Formula & Space group & System & Method & Remark & Result \\
\hline
Ni₃MgB₂ & P6₄22 & dilute C_{B} & r2SCAN meta-GGA & - & ΔH_sol at saturation 0.91 eV; misfit volume ΔV -1.4 Å³ per solute atom \\
Sr2RhO4 & I4/mmm & dilute In solute & r2SCAN meta-GGA & it replaces Rh & ΔH_sol at saturation 0.73 eV; misfit volume ΔV 10.8 Å³ per solute atom \\
BiAuCa & F4̄3m & dilute-limit Hf incorporation & r²SCAN+rVV10 & it replaces Ca & ΔH_sol at saturation 1.51 eV; misfit volume ΔV -4.1 Å³ per solute atom \\
Sr2CoScAsO3 & P4/nmm & dilute Ta solute & r2SCAN meta-GGA & it replaces Sc & ΔH_sol at saturation 1.47 eV; misfit volume ΔV -3.6 Å³ per solute atom \\
AlCr₂C MAX phase & - & dilute-limit Ru incorporation & r2SCAN meta-GGA & it replaces Cr & ΔH_sol at saturation 1.58 eV; misfit volume ΔV 2.1 Å³ per solute atom; μ_solute 0.2 Bohr magnetons \\
4H-BaRuO3 & P63/mmc & dilute C solute on O's site & r2SCAN meta-GGA & - & ΔH_sol at saturation 3.31 eV; misfit volume ΔV 3.5 Å³ per solute atom \\
TiNbN2 & P4/mmm & dilute Cu solute & r2SCAN meta-GGA & it replaces Nb & ΔH_sol at saturation 0.78 eV; misfit volume ΔV -1.8 Å³ per solute atom \\
AlTi₃C₄ & Pm3̄m & dilute O_{C} & r2SCAN meta-GGA & - & ΔH_sol at saturation -1.23 eV; misfit volume ΔV -1.9 Å³ per solute atom \\
δ1-MoN & - & dilute-limit Rh incorporation & r2SCAN meta-GGA & it replaces Mo & ΔH_sol at saturation 1.74 eV; misfit volume ΔV 1.9 Å³ per solute atom \\
Pd₂CeSi₂ & I4/mmm & dilute-limit Sc incorporation & r2SCAN meta-GGA & it replaces Ce & ΔH_sol at saturation 0.19 eV; misfit volume ΔV -8.0 Å³ per solute atom \\
TiFe6Ge6 & P6/mmm & dilute Ba solute & r2SCAN meta-GGA & it replaces Ti & ΔH_sol at saturation 3.44 eV; misfit volume ΔV 20.7 Å³ per solute atom \\
Cu₃AsSe₄ & I4̄2m & dilute-limit Mg incorporation & r2SCAN meta-GGA & it replaces As & ΔH_sol at saturation 0.43 eV; misfit volume ΔV 0.3 Å³ per solute atom \\
L21 GaMnCo₂ & - & dilute-limit Al incorporation & r2SCAN meta-GGA & it replaces Ga & ΔH_sol at saturation 0.09 eV; misfit volume ΔV -0.4 Å³ per solute atom \\
Y5Sn3 & P63/mcm & dilute Mn solute & r2SCAN meta-GGA & it replaces Sn & ΔH_sol at saturation 0.54 eV; misfit volume ΔV -1.5 Å³ per solute atom; μ_solute 4.0 Bohr magnetons \\
HfCrP & Pnma & dilute Zr solute & r2SCAN meta-GGA & it replaces Hf & ΔH_sol at saturation 0.06 eV; misfit volume ΔV 1.6 Å³ per solute atom; μ_solute 0.1 Bohr magnetons \\
Ti2AlC MAX phase & P63/mmc & dilute Mn solute & r2SCAN meta-GGA & it replaces Al & ΔH_sol at saturation 0.74 eV; misfit volume ΔV -0.3 Å³ per solute atom; μ_solute 4.1 Bohr magnetons \\